## 4H-SiC, N_C–F_C, 4H polytype, charge -1, spin 1/2, on the hexagonal site of C and the quasi-cubic site of C, about C1 symmetry, nucleus: C with 4 Si at 1.87 to 1.93 Å, 4.71 Å from the atom with the most spin
PBEsol on HSE06 geometries results
A_iso(¹³C): 31.7 MHz
b(¹³C) (where A∥ = a + 2b): 3.34 MHz
spin density integrated over the atom's Voronoi cell: 0.044 electrons

## C (Fd-3m), F on C's site, charge +2, spin 1/2, about C3v symmetry, nucleus: C with 4 C at 1.47 to 1.57 Å, 1.47 Å from the atom with the most spin, mean of 3 alike
DD-PBE0 on HSE06 geometries results
A_iso(¹³C): -9.65 MHz
b(¹³C) (where A∥ = a + 2b): 1.14 MHz
spin density integrated over the atom's Voronoi cell: 0.000 electrons